First-principles data

When a Zn atom (bonded to 4 O at 1.87 to 2.12 Å) in amorphous InGaZnO4 generated with a cooling rate of 3 K/ps (undefected host, quenched structure no. 5) is calculated with r²SCAN with semicore states (remark: such values missed their lab check; a learned potential made the glass), the ⁶⁷Zn quadrupole coupling C_Q (eQV_zz/h) is 30.7 MHz.